Calculated properties

| formula | space group | case | functional | result |
|---|---|---|---|---|
| rhombohedral perovskite lanthanum aluminum oxide | - | point defect Re(Al) | DD-RSH-CAM | distance from the Re atom to its nearest neighbour, O (charge +4) 1.84 Å; displacement of the Re atom from the lattice site (charge +4) 0.00 Å; distance from the Re atom to its nearest neighbour, O (charge +3) 1.83 Å; displacement of the Re atom from the lattice site (charge +3) 0.00 Å; distance from the Re atom to its nearest neighbour, O (charge +2) 1.91 Å; displacement of the Re atom from the lattice site (charge +2) 0.00 Å |
| Cu2O | Pn-3m | Re on Cu's site | HSE06 | distance from the Re atom to its nearest neighbour, O (charge +1) 2.00 Å; displacement of the Re atom from the lattice site (charge +1) 0.00 Å; distance from the Re atom to its nearest neighbour, O (charge 0) 2.01 Å; displacement of the Re atom from the lattice site (charge 0) 0.00 Å; distance from the Re atom to its nearest neighbour, O (charge -1) 2.00 Å; displacement of the Re atom from the lattice site (charge -1) 0.21 Å |